Compound & Symmetry & System & Theory & Lowest optical phonon at the zone centre (negative if imaginary) [cm⁻¹] \\
\hline
W2CuPt & Pmm2 & - & SevenNet-l3i5 (machine-learned potential) & 31.21 \\
cubic GeSi7 & P-43m & (001)-plane biaxial strain: -2.4% & Tersoff (force field) & 194.8 \\